First-principles data

Crystal, Symmetry, Case, Method, Remark, Result
Al2O3-covered Al0.25Ga0.75N(0001), -, Ga atom (bonded to 3 N at 1.99 to 2.12 Å and 1 Al at 2.76 Å; 1.8 Å from the defect's centre; 3.3 Å into the Al0.25Ga0.75N from the interface at the Ga face (0001) of Al0.25Ga0.75N) at an N vacancy (charge -1; 4.0 Å into the Al0.25Ga0.75N from the interface at the Ga face (0001) of Al0.25Ga0.75N) in a stack, PBEsol ΔSCF on HSE06 geometries, atoms' shifts narrowly missed their lab check; one small model of the interface; the glass has partly ordered, XPS binding-energy shift of Ga 2p from the same atom's defect-free value -1.06 eV; contribution of initial-state effects to the gallium 2p XPS shift compared with the same atom without the defect -0.52 eV; core-hole screening contribution to the Ga 2p shift with respect to the same atom in the absence of the defect -0.54 eV
Ga2O3 in the amorphous state, -, "Ga atom (with a share of the trapped electrons; neighbours O at 1.94, 1.96, 2.02 and 2.02 Å; nearest metal Ga at 2.42 Å; 3.49 Å from the defect) at an O vacancy holding one H (charge -1; as H on metal; the missing O was bonded to 3 Ga; nearest metals Ga at 1.9 Å, Ga at 2.0 Å, Ga at 2.2 Å, Ga at 3.0 Å and Ga at 3.2 Å)", r2SCAN ΔSCF, "not checked against measurements; a learned potential made the glass; metals trap two of the electrons; without the cell's charged background, about 0.2 eV higher per unit of positive charge", Ga 2p binding energy relative to the average for gallium in the defect-free film -1.14 eV
zinc-blende gallium monophosphide, -, "N-H pair (N_{P}–H_{i}), charge -1, atom: Ga with 1 H at 1.78 Å, 1 N at 2.08 Å and 3 P at 2.41 to 2.55 Å, 1.8 Å from the defect", HSE06 ΔSCF on r2SCAN geometries, "such values missed their lab check, which had only other elements; one k-point can split like atoms by about 0.3 eV", Ga 2p core-level shift (CLS) referenced to the ideal bulk crystal -0.38 eV
zinc-blende gallium(III) antimonide, No. 216, "Si-vacancy pair (Si_{Sb}–V_{Sb}), charge 0, atom: Ga with 1 Si at 2.39 Å and 2 Sb at 2.64 Å, 2.4 Å from the defect", HSE06 ΔSCF on r2SCAN geometries, "such values missed their lab check, which had only other elements; one k-point can split like atoms by about 0.3 eV", Ga 2p core-level shift (CLS) referenced to the ideal bulk crystal 0.31 eV
amorphous Ga-Zn oxide (Ga:Zn = 5:1), -, "Ga atom (neighbours O at 1.88, 1.90, 1.94, 1.96 and 2.05 Å; nearest metal Ga at 2.92 Å), defect-free, quenched sample 7", LAK ΔSCF on r2SCAN geometries, not checked against measurements; a learned potential made the glass, Ga 2p binding energy relative to the average for gallium in the defect-free film 0.07 eV
wurtzite gallium mononitride, -, "As-Be pair (As_{N}–Be_{i}), charge +2, atom: Ga with 3 N at 1.89 to 2.02 Å, 1 As at 2.26 Å and 1 Be at 2.58 Å, 2.3 Å from the defect", PBEsol ΔSCF on r2SCAN geometries, "such values missed their lab check, which had only other elements", Ga 2p core-level shift (CLS) referenced to the ideal bulk crystal 0.86 eV
a-InGaO (In:Ga = 2:1), -, "Ga atom (with a share of the trapped electrons; neighbours O at 1.88, 1.90 and 1.94 Å; nearest metal Ga at 2.55 Å; 1.68 Å from the defect) at an O vacancy (charge 0; the missing O was bonded to 2 In and 2 Ga; nearest metals Ga at 1.6 Å, Ga at 1.7 Å, In at 2.6 Å, In at 2.8 Å and Ga at 3.4 Å)", r2SCAN ΔSCF, not checked against measurements; a learned potential made the glass; includes a lasting rearrangement of the glass, Ga 2p binding energy relative to the average for gallium in the defect-free film 0.08 eV
amorphous Al2O3 on (-201) β-Ga2O3, -, Ga atom (bonded to 1 H at 1.58 Å and 3 O at 1.88 to 1.93 Å; bonded to the added H; 0.2 Å into the β-Ga2O3 from the interface) at interstitial H (charge -1; 1.1 Å into the amorphous Al2O3 from the interface) in a stack, HSE06 ΔSCF, atoms' shifts narrowly missed their lab check; one small model of the interface; the glass has partly ordered, Ga 2p core-level shift (CLS) relative to the mean line inside the defect-free β-Ga2O3 -1.05 eV
a-InGaZnO (In:Ga:Zn = 1:3:6), -, "Ga atom (with a share of the trapped electrons; neighbours O at 1.84, 1.85 and 1.86 Å; nearest metal Ga at 2.43 Å; 1.61 Å from the defect) at an O vacancy (charge 0; the missing O was bonded to 2 Ga and 1 Zn; nearest metals Ga at 1.5 Å, Ga at 1.6 Å, Zn at 2.4 Å, Ga at 3.3 Å and Zn at 3.5 Å)", HSE06 ΔSCF on r2SCAN geometries, not checked against measurements; a learned potential made the glass, Ga 2p binding energy relative to the average for gallium in the defect-free film -0.64 eV
monoclinic zirconium(IV) oxide, -, "C-Ga pair (C_{O}–Ga_{Zr}), charge +1, on the O site with 3 Zr at 2.05 to 2.16 Å, atom: Ga with 1 C at 1.89 Å and 4 O at 1.93 to 2.04 Å, part of the defect", HSE06 ΔSCF on r2SCAN geometries, "such values missed their lab check, which had only other elements", Ga 2p XPS chemical shift vs. Ga on the Zr site (q = -1) -0.34 eV
a-InGaZnO (In:Ga:Zn = 3:2:1), -, "Ga atom (with a share of the trapped electrons; neighbours O at 1.85, 1.89 and 2.02 Å; nearest metal In at 2.63 Å; 1.53 Å from the defect) at an O vacancy (charge 0; the missing O was bonded to 1 In and 2 Ga; nearest metals Ga at 1.5 Å, In at 1.9 Å, Ga at 2.2 Å, Ga at 3.4 Å and Ga at 3.5 Å)", r2SCAN ΔSCF, not checked against measurements; a learned potential made the glass, Ga 2p binding energy relative to the average for gallium in the defect-free film -0.59 eV
a-InGaO (In:Ga = 1:5), -, "Ga atom (neighbours O at 1.83, 1.86, 1.91 and 1.93 Å; nearest metal Ga at 2.72 Å; 2.26 Å from the defect) at an O vacancy (charge +2; the missing O was bonded to 3 Ga; nearest metals Ga at 1.8 Å, Ga at 2.3 Å, Ga at 2.4 Å, Ga at 2.5 Å and In at 3.5 Å)", r2SCAN ΔSCF, "not checked against measurements; a learned potential made the glass; without the cell's charged background, about 0.2 eV higher per unit of positive charge", Ga 2p binding energy relative to the average for gallium in the defect-free film 0.99 eV
a-GaZnO (Ga:Zn = 1:1), -, "Ga atom (with a share of the trapped electrons; neighbours O at 1.90, 1.91 and 2.09 Å; nearest metal Zn at 2.52 Å; 1.62 Å from the defect) at an O vacancy (charge 0; the missing O was bonded to 2 Ga and 1 Zn; nearest metals Zn at 1.5 Å, Ga at 1.6 Å, Ga at 2.5 Å, Zn at 3.0 Å and Ga at 3.3 Å)", HSE06 ΔSCF on r2SCAN geometries, not checked against measurements; a learned potential made the glass, Ga 2p binding energy relative to the average for gallium in the defect-free film -0.34 eV
pseudomorphic Al0.25Ga0.75N/GaN(0001), -, Ga atom (bonded to 3 N at 1.96 to 2.00 Å; 1.9 Å from the defect's centre; 6.1 Å into the Al0.25Ga0.75N from the interface at the N face (000-1) of GaN) at an N vacancy (charge 0; spin moment 1 μB; 6.1 Å into the Al0.25Ga0.75N from the interface at the Ga face (0001) of GaN) in a stack, PBEsol ΔSCF on HSE06 geometries, atoms' shifts narrowly missed their lab check; one small model of the interface; the alloy is an ordered stand-in; the mean of any spin-split line; includes this model's interface dipole, E_B(Ga 2p) − ⟨E_B⟩(Ga 2p inside defect-free GaN) -0.20 eV
Si3N4 on polar GaN surfaces, -, Ga atom (bonded to 4 N at 1.84 to 1.96 Å; 1.8 Å from the defect's centre; 1.5 Å into the GaN from the interface at the N face (000-1) of GaN) at an N dangling bond (backed by three Ga) (charge -1; 0.9 Å into the GaN from the interface at the N face (000-1) of GaN) in a stack, PBEsol ΔSCF on HSE06 geometries, atoms' shifts narrowly missed their lab check; one small model of the interface, XPS binding-energy shift of Ga 2p from the same atom's defect-free value -0.90 eV; contribution of initial-state effects to the gallium 2p XPS shift compared with the same atom without the defect -0.86 eV; core-hole screening contribution to the Ga 2p shift with respect to the same atom in the absence of the defect -0.04 eV
a-InGaZnO (In:Ga:Zn = 1:1:2), -, "Ga atom (neighbours O at 1.83, 1.84 and 1.84 Å; H at 1.63 Å; nearest metal Zn at 3.10 Å; 1.63 Å from the defect) at an O vacancy holding one H (charge +1; as H on metal; the missing O was bonded to 2 Ga and 1 Zn; nearest metals Ga at 1.8 Å, Zn at 2.2 Å, Ga at 2.9 Å, Zn at 3.1 Å and Zn at 3.2 Å)", r2SCAN ΔSCF, "not checked against measurements; a learned potential made the glass; includes a lasting rearrangement of the glass; without the cell's charged background, about 0.2 eV higher per unit of positive charge", Ga 2p binding energy relative to the average for gallium in the defect-free film 0.24 eV
Al2SiO5 on GaN(0001), -, Ga atom (bonded to 3 N at 1.87 to 1.89 Å; 0.0 Å from the defect's centre; 1.2 Å into the GaN from the interface at the Ga face (0001) of GaN) at a Ga dangling bond (backed by three N) (charge +1; 1.2 Å into the GaN from the interface at the Ga face (0001) of GaN) in a stack, r2SCAN ΔSCF on HSE06 geometries, atoms' shifts narrowly missed their lab check; one small model of the interface, E_B(Ga 2p) − ⟨E_B⟩(Ga 2p inside defect-free GaN) 1.47 eV
a-GaZnO (Ga:Zn = 2:1), -, "Ga atom (with a share of the trapped electrons; neighbours O at 1.85, 1.86 and 1.86 Å; nearest metal Ga at 2.41 Å; 3.45 Å from the defect) at interstitial H (charge -1; as a hydroxyl; nearest metals Ga at 2.3 Å, Zn at 2.5 Å, Ga at 2.7 Å, Zn at 2.8 Å and Ga at 2.9 Å)", r2SCAN ΔSCF, "not checked against measurements; a learned potential made the glass; metals trap two of the electrons; without the cell's charged background, about 0.2 eV higher per unit of positive charge", Ga 2p binding energy relative to the average for gallium in the defect-free film -0.83 eV
amorphous In-Ga-Zn oxide (In:Ga:Zn = 4:2:3), -, "Ga atom (neighbours O at 1.81, 1.84 and 1.90 Å; H at 1.59 Å; nearest metal Zn at 2.95 Å; 1.59 Å from the defect) at an O vacancy holding one H (charge -1; as H on metal; the missing O was bonded to 2 In and 1 Ga; nearest metals In at 1.8 Å, In at 1.8 Å, Ga at 2.1 Å, In at 3.1 Å and Ga at 3.2 Å)", HSE06 ΔSCF on r2SCAN geometries, "not checked against measurements; a learned potential made the glass; it may ionize in a larger cell; metals trap two of the electrons, and in HSE06 such forms are almost never as stable as charge +1; without the cell's charged background, about 0.2 eV higher per unit of positive charge", Ga 2p binding energy relative to the average for gallium in the defect-free film 0.17 eV
a-InGaO (In:Ga = 1:1), -, "Ga atom (neighbours O at 1.82, 1.91, 1.94 and 2.03 Å; H at 1.62 Å; nearest metal Ga at 2.99 Å; 1.62 Å from the defect) at interstitial H (charge -1; as H on metal; nearest metals Ga at 1.6 Å, In at 2.0 Å, Ga at 2.7 Å, In at 2.7 Å and Ga at 3.3 Å)", LAK ΔSCF on r2SCAN geometries, "not checked against measurements; a learned potential made the glass; usually not the lowest form at this charge; without the cell's charged background, about 0.2 eV higher per unit of positive charge", Ga 2p binding energy relative to the average for gallium in the defect-free film -0.36 eV
amorphous In-Ga oxide (In:Ga = 1:2), -, "Ga atom (with a share of the trapped electrons; neighbours O at 1.84, 1.92 and 1.99 Å; nearest metal In at 2.58 Å; 4.33 Å from the defect) at interstitial H (charge -1; as a hydroxyl; nearest metals Ga at 2.4 Å, In at 2.7 Å, Ga at 2.8 Å, Ga at 3.1 Å and Ga at 3.2 Å)", r2SCAN ΔSCF, "not checked against measurements; a learned potential made the glass; metals trap two of the electrons, and in HSE06 such forms are almost never as stable as charge +1; includes a lasting rearrangement of the glass; without the cell's charged background, about 0.2 eV higher per unit of positive charge", Ga 2p binding energy relative to the average for gallium in the defect-free film -0.83 eV
diamond-cubic germanium, -, "Ga-F pair (Ga_{Ge}–F_{i}), at the measured lattice, charge 0, atom: Ga with 1 F at 1.93 Å and 3 Ge at 2.39 to 2.40 Å, part of the defect", HSE06 ΔSCF on r2SCAN geometries, "such values missed their lab check, which had only other elements; one k-point can split like atoms by about 0.3 eV", Ga 2p XPS chemical shift vs. Ga on the Ge site (q = -1) 0.71 eV
amorphous Al2O3 on amorphous InGaZnO4, -, Ga atom (bonded to 4 O at 1.80 to 1.89 Å; 1.2 Å from the defect's centre; 0.8 Å into the amorphous InGaZnO4 from the interface) at an O vacancy with added 2 H (charge +4; 1.9 Å into the amorphous InGaZnO4 from the interface) in a stack, r2SCAN ΔSCF on HSE06 geometries, atoms' shifts narrowly missed their lab check; one small model of the interface; includes a wider rearrangement of the stack; atoms move off their sites; the passivant doesn't stay bonded at the defect, "Ga 2p BE shift (reference: mean peak position inside the amorphous InGaZnO4, defect absent) 1.77 eV"
a-InGaZnO (In:Ga:Zn = 2:3:1), -, "Ga atom (neighbours O at 1.80, 1.85, 1.85 and 1.86 Å; nearest metal In at 2.98 Å; 3.42 Å from the defect) at an O vacancy (charge +2; the missing O was bonded to 2 Ga and 1 Zn; nearest metals Ga at 1.7 Å, Ga at 2.3 Å, Zn at 2.5 Å, Ga at 3.4 Å and Zn at 3.7 Å)", LAK ΔSCF on r2SCAN geometries, "not checked against measurements; a learned potential made the glass; includes a lasting rearrangement of the glass; without the cell's charged background, about 0.2 eV higher per unit of positive charge", Ga 2p binding energy relative to the average for gallium in the defect-free film -0.02 eV
a-InGaZnO (In:Ga:Zn = 3:1:2), -, "Ga atom (with a share of the trapped electrons; neighbours O at 1.88, 1.88, 2.08 and 2.14 Å; nearest metal In at 2.71 Å; 1.79 Å from the defect) at an O vacancy with one H 2.3 Å away (charge -1; as H on metal; the missing O was bonded to 3 In and 1 Ga; the metals nearest to the vacant site are Ga at 1.8 Å, In at 2.1 Å, In at 2.3 Å, In at 2.7 Å and Zn at 3.0 Å)", r2SCAN ΔSCF, "not checked against measurements; a learned potential made the glass; the structure isn't a minimum in HSE06; it may ionize in a larger cell; metals trap two of the electrons, and in HSE06 such forms are almost never as stable as charge +1; without the cell's charged background, about 0.2 eV higher per unit of positive charge", Ga 2p binding energy relative to the average for gallium in the defect-free film -0.80 eV
CuAu-I ordered GaInAs2, No. 115, "Te-for-As substitution, In and Ga in alternate (001) planes (the real alloy is mostly random), charge +1, atom: Ga with 3 As at 2.44 to 2.45 Å and 1 Te at 2.73 Å, 2.7 Å from the defect", PBEsol ΔSCF on r2SCAN geometries, "such values missed their lab check, which had only other elements; one k-point can split like atoms by about 0.3 eV", Ga 2p core-level shift (CLS) referenced to the ideal bulk crystal 0.40 eV
zinc-blende GaAs, F-43m, "B on Ga's site next to a vacancy of As, charge +3, atom: Ga with 3 As at 2.39 Å, 3.0 Å from the defect", HSE06 ΔSCF on r2SCAN geometries, "such values missed their lab check, which had only other elements; one k-point can split like atoms by about 0.3 eV", Ga 2p core-level shift (CLS) referenced to the ideal bulk crystal 1.24 eV
SiO2-covered GaN(1-100), -, Ga atom (bonded to 3 N at 1.85 to 1.88 Å; 2.4 Å from the defect's centre; 4.6 Å into the GaN from the interface) (the lower in binding energy of 2 such) at an N vacancy (charge +3; 3.4 Å into the GaN from the interface) in a stack, HSE06 ΔSCF, atoms' shifts narrowly missed their lab check; one small model of the interface, E_B(Ga 2p) − ⟨E_B⟩(Ga 2p inside defect-free GaN) 2.16 eV
amorphous Ga-Zn oxide (Ga:Zn = 1:2), -, "Ga atom (with a share of the trapped electrons; neighbours O at 1.87, 1.91 and 1.98 Å; nearest metal Zn at 2.37 Å; 2.91 Å from the defect) at interstitial H (charge -1; as a hydroxyl; nearest metals Zn at 2.3 Å, Zn at 2.4 Å, Zn at 2.4 Å, Zn at 2.7 Å and Ga at 2.9 Å)", HSE06 ΔSCF on r2SCAN geometries, "not checked against measurements; a learned potential made the glass; it may ionize in a larger cell; metals trap two of the electrons, and in HSE06 such forms are almost never as stable as charge +1; includes a lasting rearrangement of the glass; without the cell's charged background, about 0.2 eV higher per unit of positive charge", Ga 2p binding energy relative to the average for gallium in the defect-free film -0.95 eV
reduced-density amorphous InGaZnO4 (ρ = 5.24 g cm⁻³), -, "Ga atom (with a share of the trapped electrons; neighbours O at 1.86, 1.89 and 1.95 Å; nearest metal Ga at 2.58 Å; 1.44 Å from the defect) at an O vacancy with one H 2.1 Å away (charge -1; as H on metal; the missing O was bonded to 2 Ga and 1 Zn; the metals nearest to the vacant site are Ga at 1.4 Å, Ga at 1.4 Å, Zn at 1.9 Å, Ga at 3.8 Å and In at 3.8 Å)", LAK ΔSCF on r2SCAN geometries, "not checked against measurements; a learned potential made the glass; metals trap two of the electrons, and in HSE06 such forms are almost never as stable as charge +1; without the cell's charged background, about 0.2 eV higher per unit of positive charge", Ga 2p binding energy relative to the average for gallium in the defect-free film -0.41 eV
amorphous In-Ga-Zn oxide (In:Ga:Zn = 1:3:2), -, "Ga atom (neighbours O at 1.82, 1.86 and 1.90 Å; H at 1.60 Å; nearest metal In at 2.97 Å; 1.6 Å from the defect) at an O vacancy holding one H (charge -1; as H on metal; the missing O was bonded to 2 In, 1 Ga and 1 Zn; nearest metals Ga at 2.1 Å, In at 2.2 Å, Zn at 2.2 Å, In at 2.4 Å and Zn at 3.2 Å)", LAK ΔSCF on r2SCAN geometries, "not checked against measurements; a learned potential made the glass; it may ionize in a larger cell; metals trap two of the electrons, and in HSE06 such forms are almost never as stable as charge +1; without the cell's charged background, about 0.2 eV higher per unit of positive charge", Ga 2p binding energy relative to the average for gallium in the defect-free film -0.24 eV
a-InGaZnO (In:Ga:Zn = 1:4:1), -, "Ga atom (neighbours O at 1.82, 1.82, 1.88 and 1.91 Å; nearest metal Ga at 2.83 Å; 2.61 Å from the defect) at interstitial H (charge +1; as a hydroxyl; nearest metals Zn at 2.4 Å, Ga at 2.6 Å, In at 2.7 Å, Ga at 2.9 Å and Ga at 3.3 Å)", r2SCAN ΔSCF, "not checked against measurements; a learned potential made the glass; without the cell's charged background, about 0.2 eV higher per unit of positive charge", Ga 2p binding energy relative to the average for gallium in the defect-free film 0.34 eV